Calculated properties

Within PW6B95-D3(BJ)//ωB97X-D3(BJ), the reaction of Zr(CH3O)3Cl with CH3OH to form Zr(CH3O)4 and HCl in the gas phase (remark: the same calculation in ωB97M-V missed its lab check on transition metals' reaction enthalpies) is found to have an enthalpy change of the reaction at 298 K of 37.4 kJ mol⁻¹.
Within PBE0-D3(BJ)//ωB97X-D3(BJ), the gas-phase protolysis RuCp2 + CH3C(O)OH → Ru(CH3C(O)O)Cp + CpH (remark: the same calculation in ωB97M-V missed its lab check on transition metals' reaction enthalpies) is found to have an enthalpy change of the reaction at 298 K of 199.3 kJ mol⁻¹.
HfHCl3 + SiH4 → HfH2Cl2 + SiH3Cl (gas-phase ligand exchange) was studied in ωB97M-V//ωB97X-D3(BJ) (remark: not checked against measurements), where its enthalpy change of the reaction at 298 K equals 121.2 kJ mol⁻¹, its reaction Gibbs energy ΔrG at 100 °C and 1 bar equals 113.8 kJ mol⁻¹, its reaction Gibbs energy ΔrG at 200 °C and 1 bar equals 111.4 kJ mol⁻¹, its reaction Gibbs energy ΔrG at 300 °C and 1 bar equals 108.9 kJ mol⁻¹ and its reaction Gibbs energy ΔrG at 400 °C and 1 bar equals 106.2 kJ mol⁻¹.
Within CCSD(T)//ωB97X-D3(BJ), the gas-phase protolysis TiBr2Cl2 + HCl → TiBrCl3 + HBr (remark: the same calculation in ωB97M-V missed its lab check on transition metals' reaction enthalpies) is found to have an enthalpy change of the reaction at 298 K of 3.5 kJ mol⁻¹.
the gas-phase abstraction AlH(CH3)2 + F → AlH(CH2)(CH3) + HF was studied in ωB97M-V//ωB97X-D3(BJ), where its enthalpy change of the reaction at 298 K equals -150.1 kJ mol⁻¹, its reaction Gibbs energy ΔrG at 100 °C and 1 bar equals -154.9 kJ mol⁻¹, its reaction Gibbs energy ΔrG at 200 °C and 1 bar equals -156.8 kJ mol⁻¹, its reaction Gibbs energy ΔrG at 300 °C and 1 bar equals -158.8 kJ mol⁻¹ and its reaction Gibbs energy ΔrG at 400 °C and 1 bar equals -160.8 kJ mol⁻¹.
Within CCSD(T)//ωB97X-D3(BJ), the reaction of NbF5 with CH3CH2OH to form Nb(CH3CH2O)F4 and HF in the gas phase (remark: the same calculation in ωB97M-V missed its lab check on transition metals' reaction enthalpies) is found to have an enthalpy change of the reaction at 298 K of -9.4 kJ mol⁻¹.
Within PBE0-D3(BJ)//ωB97X-D3(BJ), the gas-phase abstraction Pt(CH3)2(cod) + NH2 → Pt(cyclo[CH2CH2CHCHCH2CHCHCH])(CH3)2 + NH3 (cod: 1,5-cyclooctadiene) (remark: the same calculation in ωB97M-V missed its lab check on transition metals' reaction enthalpies) is found to have an enthalpy change of the reaction at 298 K of -76.5 kJ mol⁻¹.
the reaction of MoOCl4 with PH3 to form MoO(PH2)Cl3 and HCl in the gas phase was studied in ωB97M-V//ωB97X-D3(BJ) (remark: this method missed its lab check on transition metals' reaction enthalpies), where its enthalpy change of the reaction at 298 K equals 22.7 kJ mol⁻¹, its reaction Gibbs energy ΔrG at 100 °C and 1 bar equals 22.5 kJ mol⁻¹, its reaction Gibbs energy ΔrG at 200 °C and 1 bar equals 22.3 kJ mol⁻¹, its reaction Gibbs energy ΔrG at 300 °C and 1 bar equals 21.9 kJ mol⁻¹ and its reaction Gibbs energy ΔrG at 400 °C and 1 bar equals 21.4 kJ mol⁻¹.
NiCl2 + SiH(CH3)3 → NiHCl + SiCl(CH3)3 (gas-phase ligand exchange) was studied in ωB97M-V//ωB97X-D3(BJ) (remark: not checked against measurements), where its enthalpy change of the reaction at 298 K equals 25.7 kJ mol⁻¹, its reaction Gibbs energy ΔrG at 100 °C and 1 bar equals 19.7 kJ mol⁻¹, its reaction Gibbs energy ΔrG at 200 °C and 1 bar equals 17.4 kJ mol⁻¹, its reaction Gibbs energy ΔrG at 300 °C and 1 bar equals 15.0 kJ mol⁻¹ and its reaction Gibbs energy ΔrG at 400 °C and 1 bar equals 12.5 kJ mol⁻¹.
Within r2SCAN-D4//ωB97X-D3(BJ), the gas-phase ligand exchange WCl5 + GeH4 → WHCl4 + GeH3Cl (remark: not checked against measurements; strong spin-orbit coupling is left out) is found to have an enthalpy change of the reaction at 298 K of 28.1 kJ mol⁻¹.
the gas-phase abstraction MoH2(EtCp)2 + OH → MoH(EtCp)2 + H2O was studied in ωB97M-V//ωB97X-D3(BJ) (remark: this method missed its lab check on transition metals' reaction enthalpies), where its enthalpy change of the reaction at 298 K equals -213.9 kJ mol⁻¹, its reaction Gibbs energy ΔrG at 100 °C and 1 bar equals -216.7 kJ mol⁻¹, its reaction Gibbs energy ΔrG at 200 °C and 1 bar equals -217.2 kJ mol⁻¹, its reaction Gibbs energy ΔrG at 300 °C and 1 bar equals -217.6 kJ mol⁻¹ and its reaction Gibbs energy ΔrG at 400 °C and 1 bar equals -217.9 kJ mol⁻¹.
Within PW6B95-D3(BJ)//ωB97X-D3(BJ), the reaction of Al(CH3O)(CH3)Cl with CH3OH to form Al(CH3O)2Cl and CH4 in the gas phase is found to have an enthalpy change of the reaction at 298 K of -123.1 kJ mol⁻¹.
PtF6 + SiH2Cl2 → PtHF5 + SiHCl2F (gas-phase ligand exchange) was studied in PW6B95-D3(BJ)//ωB97X-D3(BJ) (remark: not checked against measurements; a species has a lower, rearranged form; strong spin-orbit coupling is left out), where its enthalpy change of the reaction at 298 K equals -244.2 kJ mol⁻¹.
Within CCSD(T)//ωB97X-D3(BJ), the reaction of Ti(CH3)Cl3 with CH3OH to form Ti(CH3O)(CH3)Cl2 and HCl in the gas phase (remark: the same calculation in ωB97M-V missed its lab check on transition metals' reaction enthalpies) is found to have an enthalpy change of the reaction at 298 K of -10.9 kJ mol⁻¹.
Ir(CH2CHCH2)(CO)3 + CH3CH2I → Ir(CH2CHCH2)(C2H5)I(CO)3 (gas phase, oxidative addition) was studied in PBE0-D3(BJ)//ωB97X-D3(BJ) (remark: the same calculation in ωB97M-V missed its lab check on transition metals' reaction enthalpies), where its enthalpy change of the reaction at 298 K equals -38.4 kJ mol⁻¹.
the formation of CH3N(CH3)SiH2GeH3 from SiH3N(CH3)2 and GeH2 via gas-phase insertion was studied in ωB97M-V//ωB97X-D3(BJ), where its enthalpy change of the reaction at 298 K equals -164.6 kJ mol⁻¹, its reaction Gibbs energy ΔrG at 100 °C and 1 bar equals -106.3 kJ mol⁻¹, its reaction Gibbs energy ΔrG at 200 °C and 1 bar equals -90.0 kJ mol⁻¹, its reaction Gibbs energy ΔrG at 300 °C and 1 bar equals -73.9 kJ mol⁻¹ and its reaction Gibbs energy ΔrG at 400 °C and 1 bar equals -57.8 kJ mol⁻¹.